Simulation summary

| Compound | Symmetry | Method | Eg used (HSE06+SOC) [eV] |
|---|---|---|---|
| Ag2MgSnS4 | P-42m | r²SCAN's bands fitted to HSE06's (with spin-orbit coupling) | 1.58 |
| Li2MgGeTe4 | I-4 | r²SCAN's bands fitted to HSE06's (with spin-orbit coupling) | 1.66 |
| Zn2GaO2N | Cmc21 | r²SCAN's bands fitted to HSE06's (with spin-orbit coupling) | 2.63 |
| hexagonal La2O2S | P-3m1 | r²SCAN's bands fitted to HSE06's (with spin-orbit coupling) | 4.06 |
| Cu2SiSe3 | Cc | r²SCAN's bands fitted to HSE06's (with spin-orbit coupling) | 1.38 |
| NaSn | I41/acd | r²SCAN's bands fitted to HSE06's (with spin-orbit coupling) | 0.72 |
| Rb2Zn3SiAs4 | C222 | r²SCAN's bands fitted to HSE06's (with spin-orbit coupling) | 0.83 |
| CuCd2GaTe4 | I-42m | r²SCAN's bands fitted to HSE06's (with spin-orbit coupling) | 1.04 |
| AlSiCN | P3m1 | r²SCAN's bands fitted to HSE06's (with spin-orbit coupling) | 4.40 |
| SnP2Se6 | R3 | r²SCAN's bands fitted to HSE06's (with spin-orbit coupling) | 1.51 |
| Cu2Al2Te3Se | C2 | r²SCAN's bands fitted to HSE06's (with spin-orbit coupling) | 1.93 |
| wurtzstannite Cu2CdGeS4 | - | r²SCAN's bands fitted to HSE06's (with spin-orbit coupling) | 1.67 |